{"compound": "Co1 Ir1 Ni1 Si6", "space_group": "P3m1, trigonal", "system": "(11-20) slab, 3.9 Å thick layer", "method": "LDA", "remark": "doubtful: it includes the strain energy of another functional's geometry", "surface formation energy [J/m2]": 1.8}
{"compound": "C2 Ge2 Pb3 Sn1", "space_group": "P3m1, trigonal", "system": "(11-20) slab, 4.1 Å thick layer", "method": "PBE", "avg. NN distance rNN [Å]": 2.366, "film thickness measured between the outermost atomic centers [Å]": 3.423, "closest atom–atom distance [Å]": 2.172}
{"compound": "Mo1 S1 Te1", "space_group": "R3m, rhombohedral", "system": "two-dimensional crystal, 1-layer", "method": "HSE06@PBE", "remark": "doubtful", "conduction band minimum below the vacuum level [eV]": 3.0}
{"compound": "O6 Pb1 Sr1 Ti2", "space_group": "Amm2, orthorhombic", "method": "PBEsol", "calculated largest energy gap near the Fermi level [eV]": 1.677, "calculated ε(lowest unoccupied) − ε(highest occupied) [eV]": 1.677, "experiment": "Pb0.5Sr0.5TiO3 (alloy): optical gap = 3.55 eV (film)"}
{"compound": "In3 P2 Sb1", "space_group": "P2, monoclinic", "method": "PBEsol", "cell parameter a [Å]": 6.071, "length of lattice vector b [Å]": 6.090, "c-axis length [Å]": 9.591}
{"compound": "CoAgSiGe", "space_group": "Pmc21", "method": "LDA (VWN)", "DOS within ~0.4 eV of EF [states/eV per atom]": 0.427}
{"compound": "Ta2AsP", "space_group": "Imm2", "system": "(010) surface, 6.8 Å film", "method": "PBEsol", "surface formation energy [J/m2]": 2.7}
{"compound": "C1 N5 Nb2 Ta4", "space_group": "Pm, monoclinic", "method": "revPBE", "DOS within ~0.4 eV of EF [states/eV per atom]": 0.141}